DFT results

Task: estimate the r2SCAN result for rhombohedral ordered Hf$_{0.25}$Zr$_{0.75}$Al$_{2}$ (space group R3m) (remark: metallic, and in good metals electrons carry most of the heat).
Answer: bulk-to-shear modulus ratio 1.17, longitudinal elastic wave velocity (v$_{l}$) 7.06 km s⁻¹, v$_{t}$ 4.46 km s⁻¹, average sound velocity 4.91 km s⁻¹, Debye temperature θ$_{D}$ 563 K and κ$_{ph}$,min 1.3 W m-1 K-1